According to LAK, Cd1 Hg1 Se1 Te1 (R3m, rhombohedral) has a volume of 34 Å³ per atom. According to MACE-MPA-0 (machine-learned potential), KAlRu2O6 (Imm2) has a volume of 11 Å³ per atom.